Calculated properties

PBE predicts that HfN/AlN (14 ML)/GaN at −2% strain with In in channel layer 5 (remark: planes in order from the GaN) has a sheet density of 38.8 10¹²/cm², a mean barrier height of 1.36 eV, a least buckling of a nitride plane of 0.60 Å, a depth of the electron gas of 9.97 Å and a subband splitting of 0.870 eV. PBE predicts that the −1.9%-strained heterostructure on GaN with an 8 ML nitride barrier ordered Al/Al/Al/Ga/Al/Al/Ga/Al, Ti on top and In incorporated in channel monolayer 2 (remark: planes in order from the GaN) has a sheet density of 14.0 10¹²/cm², a mean barrier height of 1.38 eV, a depth of the electron gas of 3.80 Å and a subband splitting of 0.988 eV.